Task: estimate the HSE06 result for Mg on C's site in 4H-SiC (space group P63mc) (4H polytype, quasi-cubic (k) C site, charge +4, Mg relaxed off the site, like an interstitial beside a vacancy) (remark: from a small supercell, whose images affect the defect strongly; rough, as an atom is too loosely held to be harmonic).
Answer: Mg–C bond-stretching force constant (closest C atom among the neighbours of Mg and of its original site) 5.2 eV/Å², Mg–Si bond-stretching force constant (closest Si atom among the neighbours of Mg and of its original site) 9.9 eV/Å², Mg–Si stretching force constant for the 2nd to 3rd nearest Si atoms among the neighbors of Mg and of its initial site 7.5 eV/Å² and longitudinal spring constant between magnesium and its 4th nearest silicon atom among the neighbors of its relaxed and initial positions 1.8 eV/Å²